DFT results

RPBE gives Pd at the Σ13 (431)[$\bar{1}$11] symmetric tilt grain boundary in fcc Cu (one solute atom per 0.98 nm²) (remark: the same calculation in r2SCAN missed its lab check) a segregation energy at the most stable site, relative to a substitutional site in bulk Cu (negative = favorable segregation) of -0.23 eV.
RPBE predicts that chromium at the coincidence-lattice interface of copper (111) with the tantalum-terminated (0001) face of WC-type TaN (one solute atom per 0.66 nm², matched at 4:3 surface cells, rotated by 30°, TaN strained by -0.6% and -0.6%) (remark: not checked against measurements; an idealized interface, with no sites tried inside the TaN) has a segregation energy at the most stable site, relative to a substitutional site in bulk Cu (negative = favorable segregation) of -0.19 eV.